Cd2MnSeTe2 (Imm2), -1% biaxial strain in the (001) plane by DFT-PBEsol -> lattice constant a 4.411 Å, lattice constant b 4.422 Å, lattice constant c 18.78 Å, density 5.565 g/cm³, mean distance to the nearest neighbour 2.666 Å, shortest distance from Mn to its first shell of neighbours 2.528 Å
orthorhombic NaLaHf2Te6 (sodium lanthanum hafnium telluride) (No. 38) by MACE-MPA-0 (machine-learned potential) -> volume 36 Å³ per atom
tetragonal BaSr2Cr2O6 (barium strontium chromium oxide) (No. 139) by DFT (r2SCAN) -> magnetic moment 0.5 μB per atom
1T-TiS2 (No. 164), (0001) in-plane biaxial strain of +2%, no out-of-plane cell relaxation by GFN1-xTB (tight binding) (remark: doubtful: it relaxed to a cell whose proportions differ from the given one's by over 8%) -> energy relative to the unstrained cell 5.885 meV/atom, mean in-plane stress, positive in tension 2.586 GPa